Computed values

HfPt4Se9Te (space group P3m1), neutral Te-on-Se antisite (site 4 of 9), 45-atom cell / HSE06+D3(BJ) / mean density of states in a window of roughly ±0.4 eV centred on E_F: 0.118 states/eV per atom